Calculated properties

Task: estimate the r2SCAN result for KNdW2O8 (C2/m).
Answer: electron DOS effective mass 4.1 m_e, 300 K effective density of conduction-band states NC 2.1e+20 cm^-3, energy separation to the next conduction band 0.00 eV, mh 5.6 m_e, density of states effective mass of holes 7.6 m_e and effective density of states in the valence band at room temperature 5.3e+20 cm^-3

Task: estimate the r2SCAN+U result for CaCoF4 (I41/a).
Answer: electron DOS effective mass 48 m_e, 300 K effective density of conduction-band states NC 8.5e+21 cm^-3, energy of the next same-spin conduction band above the lowest conduction band 0.00 eV, density of states effective mass of holes 45 m_e, effective density of states in the valence band at room temperature 7.6e+21 cm^-3 and energy separation to the next valence band of the same spin 0.09 eV